Calculated properties

Q: What does transition-state theory on rev-vdW-DF2//r²SCAN+rVV10 give for the reaction [C8H18O3P]* + Ru(tmm)(CO)3 → [C8H18O3P]Ru(tmm)(CO)2* + CO (Ru(tmm)(CO)3 = tricarbonyl(trimethylenemethane)ruthenium) at a full inhibitor layer of octylphosphonic acid (bound by OctPO3H2 + OH* → PC8H18O3* + H2O; 4.1 per nm²) on amorphous SiO2 with 4.1 OH per nm² (1.45 nm² cell, gas at 10 Pa) (remark: not checked against measurements; from a constrained structure, not a true saddle; one patch of a glass that a learned potential made; the final products' energy is unknown; the slab has a lower form; with estimated vibrations)?
A: The log₁₀ of the net reaction rate per surface site (s⁻¹) at 150 °C, side reactions ignored is -49.7, the log₁₀ of the net reaction rate per surface site (s⁻¹) at 250 °C, side reactions ignored is -40.6 and the log₁₀ of the net reaction rate per surface site (s⁻¹) at 350 °C, side reactions ignored is -34.3.

Q: What does transition-state theory on rev-vdW-DF2//r²SCAN+rVV10 give for the reaction O-H* + HfCp(NMe2)3 → O-Hf(C5H5)(NMe2)2* + HNMe2 (HfCp(NMe2)3 = (cyclopentadienyl)tris(dimethylamido)hafnium) at a full inhibitor layer of octylphosphonic acid (bound by OctPO3H2 + OH* → PC8H17O3* + H* + H2O; 5.0 per nm²) on a-HfO2 slab with 6.7 surface OH per nm² (lateral cell area 1.19 nm², under 10 Pa of gas) (remark: not checked against measurements; a structure isn't fully relaxed; from a constrained structure, not a true saddle; one patch of a glass that a learned potential made; the reference layer relaxed to a lower form; with estimated vibrations)?
A: The decadic logarithm of the rate coefficient in s⁻¹ for reaction out of the adsorbed state at 250 °C is -169.5.

Q: What does optB88-vdW//r²SCAN+rVV10 give for the reaction Co(CO)3(NO) → Co(CO)3* + NO* at a full inhibitor layer of butanethiol (bound by BuSH → C4H9S* + ½ H2; 6.1 per nm²), less one molecule per cell, on clean copper (111) surface (1.48 nm² supercell) (remark: not checked against measurements)?
A: The ΔE_r for forming the adsorbed products from the non-interacting reactants is 1.22 eV.

Task: estimate the r²SCAN+rVV10 result for MoCl5 adsorbed on a full inhibitor layer of benzoic acid (bound by PhCOOH → C7H5O2* + ½ H2; 2.0 per nm²) on clean molybdenum (110) surface (1.54 nm² supercell) (remark: not checked against measurements).
Answer: molecular adsorption energy (negative if bound) -2.46 eV

Task: estimate the transition-state theory on r²SCAN+rVV10 result for the reaction MoCl5 → MoCl4* + Cl* at a full inhibitor layer of methanesulfonic acid (bound by MeSO3H → CH3SO3* + ½ H2; 5.6 per nm²) on clean TiN(100) surface (lateral cell area 1.78 nm², under 10 Pa of gas) (remark: not checked against measurements; from a constrained structure, not a true saddle; the adsorbed precursor is ionized, so this holds only at about one per cell; the final products' energy is unknown; with estimated vibrations).
Answer: log₁₀ of the net reaction rate per surface site (s⁻¹) at 250 °C, side reactions ignored -38.3, log₁₀ of the net reaction rate per surface site (s⁻¹) at 400 °C, side reactions ignored -30.2 and log₁₀ of the net reaction rate per surface site (s⁻¹) at 550 °C, side reactions ignored -25.1

Task: estimate the rev-vdW-DF2//r²SCAN+rVV10 result for the reaction Ru(EtCp)2 → C14H17Ru* + H* (by C-H scission; Ru(EtCp)2 = bis(ethylcyclopentadienyl)ruthenium) at a full inhibitor layer of CF3C2H4SH (bound by CF3C2H4SH → C3H4SF3* + ½ H2; 5.7 per nm²), less one molecule per cell, on clean ruthenium (0001) surface (1.57 nm² supercell) (remark: not checked against measurements; the reference layer relaxed to a lower form).
Answer: ΔE‡ relative to the separated reactants 1.36 eV, activation energy E_a referenced to the adsorbed state 1.99 eV, TS energy on the inhibited surface relative to that on the uninhibited surface, each at its best site 3.20 eV and ΔE_r for forming the adsorbed products from the non-interacting reactants 0.96 eV

Task: estimate the optB88-vdW//r²SCAN+rVV10 result for the reaction Mo(MeCp)(CO)2(NO) → Mo(MeCp)(CO)2(NO)* (between the inhibitors; Mo(MeCp)(CO)2(NO) = dicarbonyl(methylcyclopentadienyl)(nitrosyl)molybdenum) at a full inhibitor layer of butanethiol (bound by BuSH → C4H9S* + ½ H2; 6.1 per nm²), less one molecule per cell, on clean tungsten (110) surface (1.48 nm² supercell) (remark: not checked against measurements; the reference layer relaxed to a lower form).
Answer: ΔE_r for forming the adsorbed products from the non-interacting reactants -1.50 eV

Task: estimate the transition-state theory on HSE06-D3(BJ)//r²SCAN+rVV10 result for MoO2Cl2 adsorbed on a full inhibitor layer of octylphosphonic acid (bound by OctPO3H2 → OctPO3H2*; 4.5 per nm²) on a-Al2O3 slab with 7.2 surface OH per nm² (1.11 nm² supercell) (remark: not checked against measurements; one patch of a glass that a learned potential made; the reference layer relaxed to a lower form; the slab has a lower form; with estimated vibrations).
Answer: common logarithm of k_des in s⁻¹ for the molecularly adsorbed species leaving intact at 250 °C 12.9